When a neutral Ga vacancy (site 3 of 6) in AsGa₆P₅ in Cm (supercell size: 36 atoms, reference: pure elements) is calculated with DFT (PBE), the formation energy E_f is 2.78 eV.
When F replacing O (next to 2 Al) in AlNbO₆Pb₂ in P4/mmm (F doping level: 16.7%) is calculated with WC (remark: doubtful), the total spin moment m_s of the cell is 0.000 μ_B and the largest on-site spin moment is 0.000 μ_B.
When a nanosheet of BiSbTe₃ in R3m (1 layer thick) is calculated with r2SCAN+D3(BJ) (remark: doubtful), the ionization energy is 5.31 eV.
When AlB₃Ga₂N₆(010) surface in Cm (4.3 Å slab) is calculated with DFT-LDA, the calculated lowest direct band-gap energy E_dir is 0.577 eV.
We ran DFT (PBEsol) on Pb replacing Ca in Ca₂H₄Ni in Cmmm (substitution level 1/8) and found that its lattice constant a is 6.971 Å, its b-axis length is 6.911 Å, its c lattice constant is 7.027 Å, its ⟨d⟩ from the doped site to its 8 NNs is 2.769 Å and its change in average atomic volume is 1.240 %.
When Fe₂Ni₃Pt₃ in P-4m2 ((001) biaxial strain, ε_∥ = -2%) is calculated with DFT (PBEsol), the lattice constant a is 3.603 Å and the c lattice constant is 7.611 Å.
We ran DFT (PBE) on GeSiTi(001) surface in C2/c (4.4 Å slab) and found that its electronic density of states near the Fermi level (within about 0.2 eV) is 0.759 states/eV per atom.
When Sn replacing Sb in a sheet of AlSb (substitution level 1/18) is calculated with DFT (PBEsol), the lattice constant a is 3.370 Å, the out-of-plane distance between the outermost atoms is 6.505 Å, the ⟨d⟩ from the doped site to its 3 NNs is 2.984 Å and the areal strain based on area per atom is -2.600 %.
We ran DFT (PBEsol) on the (100) surface of pyrolusite (MnO₂) (6.7 Å slab) (remark: not the ground state) and found that its work function Φ is 6.88 eV. As measured, MnO2 (β, P42/mnm) has a work function of 5.38 eV (pyrolytic, high vacuum after heat treatment).
We ran r2SCAN meta-GGA on α-NaFeO2-type BiKS₂(11-20) surface (6.1 Å slab) and found that its average distance from each atom to its closest neighbor is 2.860 Å, its separation of the film's two opposite outermost atomic planes is 4.537 Å and its shortest interatomic distance is 2.701 Å.
We ran r2SCAN+rVV10 on a nanosheet of MgO₄Sn₃ in Pmm2 (1 layer thick) (remark: doubtful) and found that its ionization energy is 5.65 eV.
We ran DFT (PBE) on a neutral Al vacancy in InAlAsSb in P2221 (32-atom cell, from the pure elements) and found that its formation energy E_f is 2.59 eV.
We ran HSE03 on a nanosheet of Br₃Cl₃V₂ and found that its largest on-site spin moment is 1.768 μ_B.
We ran r2SCAN+D3(BJ) on a nanosheet of Bi₂S₃ in R-3m (1 layer thick) and found that its cleavage energy E_cl is 0.30 J/m2.
When Ga replacing Sn in Ag₂CuSn in Pmn2₁ (substitution level 1/8) is calculated with r2SCAN meta-GGA, the electronic density of states near the Fermi level (within about 0.4 eV) is 0.257 states/eV per atom.
When Ga replacing Si in 3C-CSi in F-43m (substitution level 1/27) is calculated with r2SCAN+D3(BJ)-ATM (remark: doubtful: the moment doesn't fit the electron count, so bands are partly filled on this k-mesh), the calculated largest eigenvalue gap in the neighborhood of the Fermi level is 1.575 eV and the calculated electronic gap between occupied and empty levels is 0.000 eV. As measured, undoped CSi (β (cubic, 3C), F-43m) has a band gap of 2.3 eV.
When the (010) surface of sanmartinite (O₄WZn) (11.4 Å slab) is calculated with HSE06@PBE, the calculated band gap is 4.93 eV.
We ran rSCAN on Sb replacing Ge (site 2 of 5) in Ge₄Sn in I-4m2 (Sb doping level: 12.5%) and found that its electronic density of states near the Fermi level (within about 0.4 eV) is 0.293 states/eV per atom.
We ran rev-vdW-DF2 on F₆PTl in R-3m and found that its calculated largest eigenvalue gap in the neighborhood of the Fermi level is 5.888 eV and its calculated electronic gap between occupied and empty levels is 5.888 eV.
When the (0001) surface of corundum-type Ti2O3 in R-3c (9.3 Å film) is calculated with DFT (PBEsol), the surface formation energy is 1.84 J/m2.
When the (111) surface of NaTl-type LiCd in Fd-3m (15.5 Å film) is calculated with DFT (PBE), the electronic density of states near the Fermi level (within about 0.2 eV) is 0.364 states/eV per atom.
When a sheet of rhombohedral CrCl3 in R-3 (2 layers) is calculated with PBE+D2, the ionization energy is 6.58 eV.
When cubic Cl₃CsPb in Pm-3m is calculated with DFT (PBEsol), the calculated band gap is 1.84 eV.
When Sn substituting for As in Al2AsSb in P-4m2 (1 in 8) is calculated with DFT (PBE), the calculated largest eigenvalue gap in the neighborhood of the Fermi level is 0.581 eV and the calculated electronic gap between occupied and empty levels is 0.000 eV.